Simulation summary

Formula  System  Method  Remark  one third of the trace of the optical dielectric tensor
HfO2 (polar orthorhombic Pca2₁) doped with In on 18.8% of the cation sublattice and charge-balanced by vacancies on 4.69% of O sites  relaxed lattice parameters and positions (zero stress), one Hf26In6O61 SQS, no configurational averaging  r2SCAN+rVV10  not checked against measurements  4.63
polar o-phase of ZrO2 (space group Pca2_1) doped with Mo at 6.25% of cation sites and charge-balanced by vacancies on 3.12% of cation sites  relaxed lattice parameters and positions (zero stress), one Zr29Mo2O64 SQS, no configurational averaging  DFT-r2SCAN  not checked against measurements  5.18
polar Pca2₁ HfO2 with cation-site fractions of 6.25% Mg and 12.5% Ta  relaxed lattice parameters and positions (zero stress), one Hf26Ta4Mg2O64 SQS, no configurational averaging  DFT-PBEsol  not checked against measurements  5.20
vacancy-compensated Sm-doped Hf0.5Zr0.5O2 (monoclinic, P21/c) with 12.5% Sm on cation sites and 3.12% vacancies on O sites  relaxed lattice parameters and positions (zero stress), one Hf14Zr14Sm4O62 SQS, no configurational averaging  DFT-PBEsol  not checked against measurements  5.01
lanthanum and yttrium co-doped monoclinic ZrO2 (P21/c) on 6.25% and 6.25% of cation sites respectively, with 3.12% of O sites vacant for charge compensation  relaxed lattice parameters and positions (zero stress), one Zr28La2Y2O62 SQS, no configurational averaging  r2SCAN+rVV10  not checked against measurements  4.77
tetragonal (P42/nmc) HfO2:Y with Y at a cation-site fraction of 12.5% and compensating V_O at an O-site fraction of 3.12%  in-plane lattice fixed to the polar phase's (111) plane at +2% biaxial strain, most stable orientation of this phase, one Hf28Y4O62 special quasirandom structure  DFT (LDA)  not checked against measurements; the tetragonal cell is distorted, and is tetragonal only on average  5.02
gadolinium and niobium co-doped ZrO2, monoclinic P21/c polymorph, 12.5% and 12.5% of cation sites respectively  relaxed lattice parameters and positions (zero stress), one Zr24Gd4Nb4O64 SQS, no configurational averaging  DFT-PBEsol  not checked against measurements  5.44
monoclinic (P21/c) HfO2 with Ca on 3.12% of the cation sites and Nb on 6.25% of the cation sites  stress-free, one quasi-random Hf29Nb2CaO64 cell  DFT (LDA)  not checked against measurements  5.09
monoclinic ZrO2 (P21/c) alloyed with Sn at 37.5% of the metal sites  relaxed lattice parameters and positions (zero stress), one Zr20Sn12O64 SQS, no configurational averaging  DFT-PBEsol  not checked against measurements; the monoclinic phase is strongly distorted  5.11
(La, P)-codoped t-Hf0.5Zr0.5O2 (P42/nmc) with dopants on 6.25% and 6.25% of cation sites, respectively  relaxed lattice parameters and positions (zero stress), one Hf14Zr14La2P2O64 SQS, no configurational averaging  DFT (LDA)  not checked against measurements; the tetragonal cell is distorted, and is tetragonal only on average; the cell is held, and may deform if free  5.17
tetragonal P42/nmc Hf0.5Zr0.5O2  in-plane lattice fixed to the polar phase's (111) plane at -1% biaxial strain, most stable orientation of this phase, one Hf16Zr16O64 special quasirandom structure  r2SCAN+rVV10  not checked against measurements  4.94
tetragonal (P42/nmc) Hf0.5Zr0.5O2 with Zn on 9.38% of the cation sites and compensating vacancies on 4.69% of the O sites  stress-free, one quasi-random Zr15Hf14Zn3O61 cell  DFT-HSE06  not checked against measurements; the tetragonal cell is distorted, and is tetragonal only on average  4.45
12.5 cat.% La + 6.25 cat.% Ce co-doped tetragonal ZrO2 (P42/nmc) with compensating O vacancies on 3.12% of O sites  relaxed lattice parameters and positions (zero stress), one Zr26La4Ce2O62 SQS, no configurational averaging  DFT-PBEsol  not checked against measurements; the tetragonal cell is distorted, and is tetragonal only on average  5.60
tetragonal (P42/nmc) ZrO2:Bi with Bi at a cation-site fraction of 6.25% and compensating V_O at an O-site fraction of 1.56%  relaxed lattice parameters and positions (zero stress), one Zr30Bi2O63 SQS, no configurational averaging  DFT-r2SCAN  not checked against measurements; the tetragonal cell is distorted, and is tetragonal only on average  5.14
ZrO2 (polar orthorhombic Pca2₁) doped with Pr on 6.25% of the cation sublattice and charge-balanced by vacancies on 1.56% of O sites  relaxed lattice parameters and positions (zero stress), one Zr30Pr2O63 SQS, no configurational averaging  r2SCAN+rVV10  not checked against measurements  5.00
vacancy-compensated Sc-doped Hf0.25Zr0.75O2 (monoclinic, P21/c) with 6.25% Sc on cation sites and 1.56% vacancies on O sites  relaxed lattice parameters and positions (zero stress), one Zr23Hf7Sc2O63 SQS, no configurational averaging  r2SCAN+rVV10  not checked against measurements  4.77
tetragonal (P42/nmc) HfO2:Co with Co at a cation-site fraction of 6.25% and compensating V_O at an O-site fraction of 3.12%  relaxed lattice parameters and positions (zero stress), one Hf30Co2O62 SQS, no configurational averaging  DFT-r2SCAN  not checked against measurements; the tetragonal cell is distorted, and is tetragonal only on average  4.68
ZrO2 (polar orthorhombic Pca2₁) doped with Er on 18.8% of the cation sublattice and charge-balanced by vacancies on 4.69% of O sites  relaxed lattice parameters and positions (zero stress), one Zr26Er6O61 SQS, no configurational averaging  r2SCAN+rVV10  not checked against measurements; the polar phase is strongly distorted; a more distorted form of the stress-free polar phase is lower  4.81
vacancy-compensated Yb-doped HfO2 (monoclinic, P21/c) with 12.5% Yb on cation sites and 3.12% vacancies on O sites  relaxed lattice parameters and positions (zero stress), one Hf28Yb4O62 SQS, no configurational averaging  DFT-r2SCAN  not checked against measurements  4.41
polar Pca2₁ Hf0.5Zr0.5O2 with cation-site fractions of 12.5% Gd and 12.5% Ta  relaxed lattice parameters and positions (zero stress), one Hf12Zr12Gd4Ta4O64 SQS, no configurational averaging  DFT (LDA)  not checked against measurements  5.38
tetragonal (P42/nmc) Hf0.75Zr0.25O2:Sr with Sr at a cation-site fraction of 3.12% and compensating V_O at an O-site fraction of 1.56%  relaxed lattice parameters and positions (zero stress), one Hf23Zr8SrO63 SQS, no configurational averaging  DFT-PBEsol  not checked against measurements; the tetragonal cell is distorted, and is tetragonal only on average  5.21
monoclinic Hf0.5Zr0.5O2 (P21/c) alloyed with Ti at 9.38% of the metal sites  relaxed lattice parameters and positions (zero stress), one Zr15Hf14Ti3O64 SQS, no configurational averaging  DFT-HSE06  not checked against measurements  4.51
monoclinic (P21/c) ZrO2 with Y on 12.5% of the cation sites, Ge on 6.25% of the cation sites and compensating vacancies on 3.12% of the O sites  stress-free, one quasi-random Zr26Y4Ge2O62 cell  DFT-r2SCAN  not checked against measurements  4.62
tetragonal (P42/nmc) Hf0.5Zr0.5O2 with Sr on 3.12% of the cation sites and compensating vacancies on 1.56% of the O sites  clamped to the polar phase's (001) plane at -2% biaxial strain, in its own lowest orientation, one quasi-random Zr16Hf15SrO63 cell  DFT-r2SCAN  not checked against measurements; the tetragonal cell is distorted, and is tetragonal only on average  4.83